First-principles data

- non-crystalline GeS2, reaction S-S + H2O → S-OH + H-S of one molecule with one S-S bond, at one 2.02 Å bond picked as typical, with the attacked S bonded to 1 S and 1 Ge, and the leaving S to 1 S and 1 Ge at an angle of 105° to the bond, in the product: r2SCAN+rVV10 (remark: a learned potential made the glass) Bader atomic charge Q of the attacked sulfur centre 0.24 e, Bader charge on the leaving S atom -0.30 e, net Bader charge on the reacting molecule's O -1.15 e, Bader charge q(H) of the transferred atom 0.00 e